First-principles data

Q: What does DFT-PBEsol give for Mn on the Mo site at the coincidence interface between tetragonal MoSi₂(110) and N-terminated TiN(111) (one solute atom per 0.71 nm², matched at 4:9 surface cells, rotated by 0.1°, TiN strained by 0.9% and 0.6%) (remark: not checked against measurements; an idealized interface, with no sites tried inside the TiN; the solute relaxes over 1 Å off that site)?
A: The segregation energy from a substitutional site in bulk MoSi2 (negative if bound) (most stable site) is -0.82 eV.

Task: estimate the RPBE result for As on the Si site at the tetragonal MoSi₂(110)/N-terminated wurtzite AlN(0001̄) coincidence interface (one solute atom per 0.71 nm², matched at 4:9 surface cells, rotated by 0.1°, AlN strained by -2.8% and -3.1%) (remark: not checked against measurements; an idealized interface, with no sites tried inside the AlN).
Answer: segregation energy from a substitutional site in bulk MoSi2 (negative if bound) (most stable site) -0.53 eV

Q: What does DFT-r2SCAN give for Al substituting for Mo at the coincidence interface of tetragonal MoSi2(110) with Si-terminated 3C-SiC(111) (substituting for Mo 3.4 Å from the interface plane, one solute atom per 0.71 nm², matched at 4:9 surface cells, rotated by 0.1°, SiC strained by -2% and -2.3%) (remark: not checked against measurements; an idealized interface, with no sites tried inside the SiC)?
A: The segregation energy from a substitutional site in bulk MoSi2 (negative if bound) is -1.02 eV.